With SCAN+rVV10, we obtain for a neutral gold-site vacancy (2-fold site) in AuHTe (P-1) (36-atom cell) a density of states within about 0.4 eV of the Fermi level of 0.150 states/eV per atom.
Calculations on a neutral O vacancy (next to 1 Cd, 1 Mg and 2 Zn) in MgCdZn4O6 (P3) (36-atom cell) with GW (G0W0@r2SCAN) yield a computed widest gap near the Fermi level of 2.952 eV and a computed gap between filled and empty levels of 2.952 eV.
With GGA-PBEsol, we obtain for the (100) Co3FeSc4 surface (I4/mmm) (6.5 Å film) a density of states within about 0.2 eV of the Fermi level of 1.182 states/eV per atom and a largest spin moment on one atom of 2.012 μB.
Calculations on a neutral aluminum-site vacancy (site 2 of 3) in ordered In0.5Al1.5BP3 (P1) (24-atom cell, from the pure elements) with AM05 (remark: doubtful: it includes the strain energy of another functional's geometry) yield a defect formation energy of 2.58 eV.
Calculations on Mn substituting for Cr (site 3 of 4) in TlCr3Se5 (P-1) (1 in 12) with GGA-PBEsol yield a lattice constant a of 3.626 Å, a lattice constant b of 10.09 Å, a lattice constant c of 11.21 Å, a mean distance from the doped site to its 6 nearest neighbours of 2.527 Å and a change in volume per atom of 0.075 %.
With GGA-PBEsol, we obtain for Ni5AgIn9 (P31m) a bulk modulus of 105 GPa.
With r2SCAN+D3(BJ), we obtain for a neutral W-on-Ta antisite (site 2 of 2) in Ta2NbWS8 (Pmm2) (24-atom cell, from the pure elements) a defect formation energy of 0.90 eV.
With SevenNet-l3i5 (machine-learned potential), we obtain for LaAgZn2 (Fm-3m) a volume of 21.2 Å³/atom.
With optB88-vdW, we obtain for TaNi2AlGe2 (I4mm) (remark: doubtful: it includes the strain energy of another functional's geometry) an energy of mixing from TaNi2Al3 and TaNi2Ge3 in the P4/mmm structure of 0.562 meV/atom.
With r2SCAN+rVV10, we obtain for a chromium substitutional on aluminum in AlB2Mn2 MAB phase (Cmmm) (1 in 5) (remark: doubtful: it includes the strain energy of another functional's geometry) a substitution energy of 0.85 eV.
Calculations on the (010) AsBaPt2Sb surface (P21/m) (9.3 Å film) with r2SCAN meta-GGA yield a mean distance to the nearest neighbour of 2.713 Å, a distance between the film's outermost nuclei of 7.654 Å and a shortest distance between two atoms of 2.440 Å.
With r2SCAN meta-GGA, we obtain for Sc4Sb3Te (Cmmm) a lattice constant a of 8.331 Å, a lattice constant b of 11.78 Å, a lattice constant c of 4.164 Å, a density of 5.468 g/cm³, a mean distance to the nearest neighbour of 2.925 Å and a mean distance from Sc to its 6 nearest neighbours of 2.945 Å.